DFT results

initially bare TiN(100), after 11.2 exchanges per nm² of N for 2 O, one impact of a neutral 25 eV Ar atom, incident along the normal, on a line that passes 1.72 Å from O 0.4 Å above the top and 1.61 Å from O 0.2 Å above the top, slab at 0 K by r2SCAN molecular dynamics (remark: not checked against measurements; one trajectory, not a mean) => no. of slab bonds still broken at the end 0.00
hydroxylated monoclinic HfO2(001), with 7.6 bridging OH per nm², after adding 7.6 HF per nm², one impact of a neutral 25 eV Ar atom, incident along the normal, on a line that passes 1.80 Å from H 0.1 Å above the top and 0.96 Å from F 0.9 Å below the top, slab at 0 K by r2SCAN molecular dynamics (remark: not checked against measurements; a longer run might end differently; one trajectory, not a mean) => number of the slab's bonds left broken between the atoms that remain, after relaxing 10, number of bonds created between the surviving slab atoms after relaxation 5